Simulation summary

Task: estimate the HSE06 result for Li3TeF (space group Pm-3m).
Answer: calculated minimum direct band gap 3.59 eV, calculated density 3.79 g/cm3 and signed distance to the hull of all other phases (positive above) 69 meV atom⁻¹

Task: estimate the HSE06 result for AlGe2Si2As (space group P3m1).
Answer: calculated minimum direct band gap 1.71 eV

Task: estimate the HSE06 result for Ag2Ti2VO6(PO4) (space group Pna21).
Answer: calculated minimum direct band gap 3.48 eV

Q: What does HSE06 give for HNO3 (space group Cm)?
A: The calculated minimum direct band gap is 6.12 eV.